First-principles data

reaction Ru(acac)3* → Ru(CH3C(O)CHC(CH2)O)(acac)2* + H* on Ru(0001) precovered with 5.0 H per nm², 1.59 nm² cell, acac: acetylacetonate; optB88-vdW//rev-vdW-DF2 (remark: the same calculation in rev-vdW-DF2 missed its lab check on clean surfaces' barriers; the search may have missed a lower arrangement of the layer); activation energy (E_a) relative to the adsorbed reactant state 0.22 eV; transition-state energy relative to that on the clean surface, both referenced to the gas phase 0.22 eV
SiH₂N(CH₃)₂* → SiHN(CH₃)₂* + H* step on the Si-terminated PtSi(011) slab (axes b < a < c); RPBE//rev-vdW-DF2; activation energy (E_a) relative to the adsorbed reactant state 0.97 eV